Computed values

| formula | symmetry | case | theory | remark | result |
|---|---|---|---|---|---|
| rhombohedral indium gallium zinc oxide (ZnInGaO4) | R3m, No. 160 | lead substitutional on zinc (Pb_Zn), ordered approximant, 1e20 defects/cc, each with charge +2, excl. free-carrier scattering, directional avg. | HSE06 (partly with r2SCAN force constants) + T-matrix and Boltzmann transport | the same calculation in r2SCAN missed its lab check on dopants that give free carriers; the real, disordered material conducts heat much less well | lattice thermal conductivity at 300 K (with only the defect's mass change) 18.2 W/(m K) |
| AlP (F-43m) with a substitutional zinc concentration of 1.5×10²¹ cm⁻³ (6.25% of the aluminum sublattice) | - | periodically doped with neutral impurities, r2SCAN cell parameters from before doping, excluding SOC | HSE06 on r2SCAN geometries | not checked against measurements | number of free holes per dopant 1; computed band gap of the undoped host 2.284 eV |
| clean GaAs(110) with its in-plane lattice constants changed by +3.0% | - | reaction AsH3(g) → AsH2* + H* (dissociative adsorption; AsH2 goes to the Ga atom and H to the As atom) at two bonded surface atoms (bare Ga and bare As), slab model with a 1.44 nm² lateral cell | transition-state theory on HSE06-D3(BJ)//r2SCAN+rVV10 | r2SCAN+rVV10 missed its lab check on barriers | log10 of the rate of crossing the barrier in s⁻¹ (from the gas at 1 Torr, per free site, 400 °C) 0.0; log10 of the rate of crossing the barrier in s⁻¹ (from the gas at 1 Torr, per free site, 550 °C) 0.5; log10 of the rate of crossing the barrier in s⁻¹ (from the gas at 1 Torr, per free site, 700 °C) 0.9; log10 of the rate constant of crossing the barrier in s⁻¹ (from the adsorbed state, 400 °C) 4.2; log10 of the rate constant of crossing the barrier in s⁻¹ (from the adsorbed state, 550 °C) 5.7; log10 of the rate constant of crossing the barrier in s⁻¹ (from the adsorbed state, 700 °C) 6.7 |
| amorphous oxide of In and Zn in the atomic ratio 2:1 | - | O atom (bonded to 4 In; 3.27 Å from the defect) at an O vacancy (charge 0; the missing O was bonded to 4 In; nearest metals In at 2.0 Å, In at 2.0 Å, In at 2.5 Å, In at 2.6 Å and In at 3.3 Å) | LAK on r2SCAN geometries | such values missed their lab check; a learned potential made the glass; it may ionize in a larger cell; includes a lasting rearrangement of the glass | quadrupole coupling C_Q of ¹⁷O 2.09 MHz |
| ligand exchange Cu(acac)2 + SiCl4 → Cu(acac)Cl + SiCl3OC(CH3)(CHC(CH3)(O)) in the gas phase | - | acac: acetylacetonate | PW6B95-D3(BJ)//ωB97X-D3(BJ) | not checked against measurements | reaction enthalpy at 298 K 33.3 kJ/mol |
| gaseous TiCl3(NMe2) | - | name: trichloro(dimethylamido)titanium | G0W0@ωB97X-D3(BJ)//ωB97X-D3(BJ) | not checked against measurements | binding energy of occupied level 1 (counted from the highest, with levels of like energy grouped) 9.8 eV; binding energy of occupied level 2 (counted from the highest, with levels of like energy grouped) 11.3 eV; binding energy of occupied level 3 (counted from the highest, with levels of like energy grouped) 11.7 eV; binding energy of occupied level 4 (counted from the highest, with levels of like energy grouped) 12.2 eV; binding energy of occupied level 5 (counted from the highest, with levels of like energy grouped) 12.4 eV; binding energy of occupied level 6 (counted from the highest, with levels of like energy grouped) 12.7 eV |
| bare Cu(111) | - | surface Cu atom (bonded to 9 Cu, and to Cl and Al of the adsorbate; 0.1 Å above the adsorbate-free surface's top heavy atom; one of 2 alike) beside intact adsorbed AlMeCl2, coverage 1.14 per nm² | r2SCAN+rVV10 | - | shortest bond length Cu-Cu 2.52 Å; longest bond length Cu-Cu 2.57 Å; bond length Cu-Cl (to the adsorbate) 2.46 Å; bond length Cu-Al (to the adsorbate) 2.71 Å |
| surface reaction SiH3CH3* → SiH2CH3* + H* over PtSi(011), Si-terminated, axes b < a < c, with a preadsorbed Cl density of 6.3 per nm² | - | slab area 1.58 × 10⁻¹⁴ cm² per cell | harmonic transition-state theory on r2SCAN+rVV10//rev-vdW-DF2 | the same calculation in rev-vdW-DF2 missed its lab check on clean surfaces' barriers; the surface itself rearranges | log10 of the forward rate constant in s⁻¹ (200 °C) 5.3; log10 of the forward rate constant in s⁻¹ (300 °C) 6.2; log10 of the forward rate constant in s⁻¹ (400 °C) 6.9; log10 of the backward rate constant in s⁻¹ (300 °C, per site at unit coverages) 7.0; log10 of the reaction probability per collision from the gas (300 °C, if the layer doesn't block it) -7.1 |
| indium phosphide (InP) | - | oxygen–sulfur complex (O_P–S_P), charge +1, spin 1/2, about Cs symmetry, nucleus: In with 4 P at 2.55 to 2.58 Å, 7.05 Å from the atom with the most spin, mean of 2 alike | HSE06 | this charge is never the stable one | net spin on the atom (in its Voronoi cell) 0.007 electrons; net s spin on the atom (in its PAW sphere) 0.003 electrons; net p spin on the atom (in its PAW sphere) 0.004 electrons; net d spin on the atom (in its PAW sphere) 0.001 electrons |
| cassiterite (tin dioxide) | - | gallium substitutional on tin (Ga_Sn), total spin moment of 1 μB in the 0 charge state and 0 μB in the -1 charge state | DD-r2SCAN | the carrier changes its orbital on the way; from an extrapolated curve; such barriers missed their lab check, and real ones can be far lower | classical capture barrier from the configuration-coordinate curves (hole capture at charge -1) 0.00 eV |
| dissociation of adsorbed Ni(CH2CHCH2)2 into adsorbed Ni(CH2CHCH2)(CH2CHCH) and H on Al/Ni-terminated NiAl(110) with 12.8 preadsorbed Al atoms per nm² | - | slab area 0.94 × 10⁻¹⁴ cm² per cell | r2SCAN+rVV10//rev-vdW-DF2 | the same calculation in rev-vdW-DF2 missed its lab check on clean surfaces' barriers; the surface itself rearranges; it binds differently on the clean surface | energy of the transition state less that on the clean surface, both relative to the gas -0.56 eV |
| cubic nickel disilicide (NiSi2) | Fm-3m, No. 225 | hydrogen at an interstitial site (H_i), H at its preferred site, with 8 Si and 6 Ni in its coordination shell | r2SCAN | - | Bader charge of H -0.45 e; Bader volume of H 4.7 Å³ |